Simulation summary

Calculations on intact adsorbed SiMe3(NHSiMe3) on fluorinated m-HfO2(001) with 7.6 bridging F/nm² (at a coverage of 0.95/nm²) with r2SCAN on r2SCAN+rVV10 geometries (remark: one of several forms of this termination; the surface is metastable, as it has a lower form) yield a shift of the vacuum level by the adsorbate (relative to the adsorbate-free surface) of -0.75 eV.

With r2SCAN on r2SCAN+rVV10 geometries, we obtain for intact adsorbed GaMe3 on pristine monoclinic ZrO2(-111) (at a coverage of 0.75/nm²) a shift of the vacuum level by the adsorbate (relative to the adsorbate-free surface) of -0.10 eV.